Calculated properties

Calculations on ordered Al0.8Ga0.2P0.4As0.6 (Cm) with DFT (PBEsol) yield a reciprocal of the direction-averaged inverse hole effective mass of 0.357 m₀ and a mixing enthalpy with respect to Imm2 Al5P2As3 and Imm2 Ga5P2As3 of 0.53 meV/atom.
Calculations on Ba4 Bi1 I5 (Immm) with r2SCAN+SOC yield a reciprocal of the direction-averaged inverse hole effective mass of 0.537 m₀.
Calculations on At1 P1 Zn2 (I-42d) with DFT (PBEsol) yield a reciprocal of the direction-averaged inverse hole effective mass of 0.206 m₀, a shear modulus (VRH average) of 19.29 GPa, an E_VRH of 50.78 GPa, an elastic tensor component C11 of 61.41 GPa and an elastic tensor component C12 of 34.16 GPa.
Calculations on an atomically thin sheet of I2 Nb1 S1 Se1 (P-1) (1 layer) with optB88-vdW (remark: doubtful) yield a reciprocal of the direction-averaged inverse hole effective mass of 1.463 m₀.
With rev-vdW-DF2, we obtain for ordered Hf0.5Zr0.25Ti0.25PtS4 (C2/m) a reciprocal of the direction-averaged inverse hole effective mass of 0.569 m₀.
Calculations on bromine(I) chloride (Cmcm) with PBEsol+D3(BJ) yield a reciprocal of the direction-averaged inverse hole effective mass of 1.584 m₀.
With GLLB-SC, we obtain for B1 Ga2 P3 (P3m1) a reciprocal of the direction-averaged inverse hole effective mass of 0.259 m₀.
With rev-vdW-DF2, we obtain for Ac2 Ge1 I2 (C2/m) (remark: doubtful) a reciprocal of the direction-averaged inverse hole effective mass of 0.426 m₀.
Calculations on Ag2 Ba1 Ge1 S2 Se2 (Fmm2) with r2SCAN meta-GGA yield a reciprocal of the direction-averaged inverse hole effective mass of 0.496 m₀.
Calculations on Cd1 Hg2 S4 Sn1 (I-4) with DFT (PBEsol) yield a reciprocal of the direction-averaged inverse hole effective mass of 0.956 m₀.
With r2SCAN+rVV10, we obtain for La4N2O3 (C2/m) (remark: doubtful) a reciprocal of the direction-averaged inverse hole effective mass of 1.365 m₀.
With DFT-LDA, we obtain for Bi1 Br6 Rh1 (C2) (remark: doubtful) a reciprocal of the direction-averaged inverse hole effective mass of 2.409 m₀.
With TASK, we obtain for GaSiGe2C3N (Pm) a reciprocal of the direction-averaged inverse hole effective mass of 0.536 m₀.
Calculations on LuOBr (R-3m) with r2SCAN+D4 yield a reciprocal of the direction-averaged inverse hole effective mass of 1.846 m₀.
With HLE17, we obtain for ordered PtSe0.75S0.25 (P-1) (remark: doubtful: the gap is so narrow that the bands may be inverted) a reciprocal of the direction-averaged inverse hole effective mass of 0.770 m₀.
Calculations on Tl2HgBr4 (C2/m) with TASK (remark: doubtful) yield a reciprocal of the direction-averaged inverse hole effective mass of 1.502 m₀.